First-principles data

Compound; Symmetry; Case; Functional; Remark; Surface formation energy [J/m^2]
CaZrV2O8; I-4m2, #119; (100) face, 10.5 Å film; r²SCAN; -; 0.55
InVSe2; P-6m2, #187; (11-20) face, 8.2 Å film; HSE06; doubtful: it includes the strain energy of another functional's geometry; 0.75
Nb4SbSe8; F-43m, #216; (001) face, 10.6 Å film; HSE06; doubtful: it includes the strain energy of another functional's geometry; 0.16
La4YGa5; P4/mmm, #123; (101) face, 3.6 Å film; HSE12s; doubtful: it includes the strain energy of another functional's geometry; 1.11
WB2; R-3m, #166; (11-20) face, 9.0 Å film; BLYP; doubtful: it includes the strain energy of another functional's geometry; 2.17
Pd3Cu7; C2/m, #12; (100) face, 19.3 Å film; r²SCAN; -; 1.79
Hf4AuZnC2; P-6m2; (11-20) surface, 4.9 Å film; PBEsol; -; 2.27
ZrMoGe; Pnma, #62; (010) face, 7.1 Å film; PET-MAD-S 1.6 (machine-learned potential); -; 2.37
BaAu4As2; C2/m, #12; (100) face, 12.0 Å film; AM05; doubtful: it includes the strain energy of another functional's geometry; 0.70
Ca2Sc2Sb2P; I4/mmm; (100) surface, 9.7 Å film; r²SCAN; -; 0.63
HgZnTe2; I-42d; (110) surface, 8.9 Å film; r²SCAN; -; 0.22
Mg4IrRh3; R-3m, #166; (10-10) face, 3.8 Å film; SevenNet-l3i5 (machine-learned potential); -; 1.40
ZrTi4Ir; C2/m, #12; (010) face, 9.0 Å film; r2SCAN+SOC; doubtful: it includes the strain energy of another functional's geometry; 1.91
Zr3RuRh2; P-3m1, #164; (10-10) face, 15.9 Å film; r2SCAN+rVV10+SOC; doubtful: it includes the strain energy of another functional's geometry; 2.06
NaZrS2; R-3m, #166; (11-20) face, 5.4 Å film; r²SCAN; -; 0.79
Ni3Cu2Ga; P-3m1, #164; (11-20) face, 7.9 Å film; HSE12s; doubtful: it includes the strain energy of another functional's geometry; 1.65